Computed values

When Li substituting for Al (Li_Al) in α-Al2O3 (space group R-3c, rhombohedral) (charge -1, spin 1/2, about C1 symmetry, nucleus: O with 4 Al at 1.87 to 2.01 Å, 2.49 Å from the atom with the most spin) is calculated with hybrid DFT (HSE06), the smallest-magnitude principal value of the ¹⁷O hyperfine tensor is 2.75 MHz, the ¹⁷O HFC principal value A_ii (second largest in magnitude) is 2.84 MHz, the ¹⁷O principal hyperfine coupling constant (largest in magnitude) is -56.7 MHz and the core correction A_1c to the ¹⁷O Fermi-contact hyperfine coupling is 16.4 MHz.

We ran hybrid DFT (HSE06) on the W-O pair (W_Hf–O_i) in baddeleyite-type HfO2 (charge +1, spin 1/2, about C1 symmetry, nucleus: O with 3 Hf at 2.05 to 2.11 Å, 4.35 Å from the atom with the most spin) (remark: this charge is never the stable one) and found that its smallest-magnitude principal value of the ¹⁷O hyperfine tensor is -2.24 MHz, its ¹⁷O HFC principal value A_ii (second largest in magnitude) is -2.35 MHz, its ¹⁷O principal hyperfine coupling constant (largest in magnitude) is -11.0 MHz and its core correction A_1c to the ¹⁷O Fermi-contact hyperfine coupling is 2.25 MHz.

We ran hybrid DFT (HSE06) on the N-Si pair (N_O–Si_Zr) in monoclinic ZrO2 (space group P21/c, monoclinic) (charge 0, spin 1/2, on the O site with 4 Zr at a mean 2.21 Å, about C1 symmetry, nucleus: O with 3 Zr at 2.05 to 2.15 Å, 3.24 Å from the atom with the most spin) (remark: this charge is never the stable one) and found that its smallest-magnitude principal value of the ¹⁷O hyperfine tensor is -0.27 MHz, its ¹⁷O HFC principal value A_ii (second largest in magnitude) is -0.31 MHz, its ¹⁷O principal hyperfine coupling constant (largest in magnitude) is -5.71 MHz and its core correction A_1c to the ¹⁷O Fermi-contact hyperfine coupling is 1.30 MHz.